## WMo3N4 (space group P2/m)
PET-OMat-S (machine-learned potential) results
remark: without LO-TO splitting
highest Γ-point phonon frequency: 603 cm⁻¹

## trigonal AlB5N4Sb2 (space group P3m1)
r²SCAN results
electronic DOS in a window of about ±0.4 eV centered on the Fermi energy: 0.353 states/eV per atom